Computed values

| compound | case | theory | remark | summed infrared intensity of their stretches (before the step, field normal to the surface) [km/mol] |
|---|---|---|---|---|
| (0001)-oriented β-Si3N4 with 6.0 OH and 6.0 NH surface species per nm² | those unreacted N-H bonds that were held in place (7 per cell) around the step O-H* + HfCl4 → O-HfCl3* + HCl, 1.5 nm² per periodic cell | finite-field PBEsol | not checked against measurements; each bond is taken as a local mode | 92 |